Computed values

Formula	Symmetry	System	Theory	Remark	Result
triclinic In5SnSb3Te	P1	Zn_In	the study of a defect (r²SCAN, against HSE06's band edges)	-	defect formation energy E_f (EF at midgap, most favorable chemical potentials) 0.69 eV
trigonal ordered ScSe0.75S0.25(10-12) surface	P-3m1	-	DFT (r2SCAN)	-	surface energy 0.98 J/m2
rhombohedral CdGa10O16	R3m	-	DFT (r2SCAN)	-	incompressibility 188 GPa
hexagonal SrGaGe(10-14) surface	P6_3/mmc	-	RPBE	-	DFT (RPBE) adsorption energy for N* 0.41 eV
orthorhombic Ac3AlS6(110) surface	Cmc2_1	-	band alignment in G0W0 (on r²SCAN's bands)	about 0.5 eV less on a face of like energy	ionisation energy of the most stable surface (G₀W₀) 6.52 eV; G0W0 electron affinity 2.62 eV
elpasolite-type (NH4)2NaGaF6	-	-	r²SCAN+rVV10	-	atomic volume 8.3 Å³/atom
orthorhombic LiHf2N3	Cmcm	-	r²SCANh	-	atomic volume 13.4 Å³/atom
inverse spinel dizinc stannate	Imma	-	DFT (r2SCAN)	-	atomic volume 11.6 Å³/atom
orthorhombic Ti3Ta2MoB4(100) surface	Amm2	-	DFT (r2SCAN)	on the TiTa2Mo side of (100), O next to Ta and Ti, H to Mo and Ta	E_ads(dissociated H2O, adjacent fragments, r2SCAN) -3.45 eV
La2O2(O2)	C2/m	interstitial Li	r²SCAN, against HSE06's band edges	-	donor transition level below the conduction band minimum 3.31 eV; acceptor ionization energy ΔEA from the valence band edge 1.97 eV; depth ΔE of the deepest defect level from the closer of Ec and Ev 1.97 eV
monoclinic Cr5Te4Se4	C2/m	-	DFT (r2SCAN)	-	modulus of rigidity (G) 29 GPa; elastic modulus (E) 73 GPa
tetragonal rubidium monouranate	I4/mmm	-	r²SCAN+rVV10	-	incompressibility 65 GPa
BaNd2Sc2O7	P42/mnm	-	hybrid DFT (HSE06)	4f levels left out	calculated minimum direct energy gap 5.30 eV
trigonal yttrium oxyselenide	P-3m1	-	hybrid DFT (HSE06)	-	calculated minimum direct energy gap 3.40 eV; calculated E_gap with SO coupling 3.04 eV
Ag3AuGa20S32	I-42m	-	hybrid DFT (HSE06)	-	calculated VBM–CBM gap 2.20 eV
orthorhombic GdV2O4	Fddd	-	r²SCAN+U+rVV10	-	density ρ 6.73 g/cm3; decomposition energy (negative if stable) 59 meV/atom